{"formula": "Ti2Ag", "sg": "I4/mmm", "case": "(100) surface, 5.8 Å film", "xc": "HSEsol", "theoretical energy band gap [eV]": 0.00}
{"formula": "ZrNbCGe", "sg": "P-3m1", "xc": "PET-OMat-S (machine-learned potential)", "remark": "without LO-TO splitting", "ω_max(Γ) [cm⁻¹]": 579}
{"formula": "In4Al4As5Sb3", "sg": "Cm", "case": "neutral Al-on-As antisite (site 3 of 5), 32-atom cell, from the pure elements", "xc": "AM05", "remark": "doubtful: it includes the strain energy of another functional's geometry", "formation enthalpy [eV]": 1.88}
{"formula": "SrLaZn2Si2(11-20) surface", "sg": "P-3m1", "case": "t_film = 4.2 Å", "xc": "DFT-r2SCAN", "surface energy [J/m²]": 1.14}
{"formula": "CsUAuTe3(110) surface", "sg": "Cmcm", "case": "t_film = 4.2 Å", "xc": "DFT-PBEsol", "mean nearest-neighbour (NN) spacing [Å]": 2.841, "slab thickness between the outermost nuclei [Å]": 2.543, "minimum nearest-neighbour distance [Å]": 2.623}
{"formula": "ordered Mg0.25Cd0.5Zn0.25S", "sg": "P-42m", "xc": "DFT-r2SCAN", "average volume per atom [A^3/atom]": 23.1}
{"formula": "ordered W0.5Mo0.5S0.5Se1.5", "sg": "Pm", "case": "sheet, 1L nanosheet", "xc": "r2SCAN+D3(BJ)", "theoretical lowest direct band-gap energy E_dir [eV]": 1.617}
{"formula": "Mg2ZrSnO6", "sg": "R3", "xc": "DD-RSH-CAM", "theoretical widest band gap in the vicinity of the Fermi level [eV]": 7.116, "theoretical E_gap (HOMO-LUMO) [eV]": 7.116}
{"formula": "1T-ZrTe2", "sg": "P-3m1", "xc": "GAM", "electronic density of states near the Fermi level (within about 0.4 eV) [states/eV per atom]": 0.347}
{"formula": "VSnPtS6", "sg": "Cm", "case": "neutral vanadium interstitial, supercell of 27 atoms", "xc": "rVV10", "electronic density of states near the Fermi level (within about 0.4 eV) [states/eV per atom]": 0.381, "electron spin polarization in an energy window around EF [%]": 67.12, "net μ_spin per cell [μ_B]": 7.999, "largest local magnetic moment (spin contribution) [μ_B]": 1.742}
{"formula": "BaSrCoWO6", "sg": "F-43m", "case": "neutral O interstitial (O_i), supercell of 40 atoms", "xc": "DFT-r2SCAN", "remark": "not the ground state", "maximum host-atom displacement [Å]": 0.567}
{"formula": "La2Y3LuO9", "sg": "P3m1", "case": "neutral Li interstitial, 45-atom cell", "xc": "DFT-r2SCAN", "net μ_spin per cell [μ_B]": 0.999, "largest local magnetic moment (spin contribution) [μ_B]": 0.046}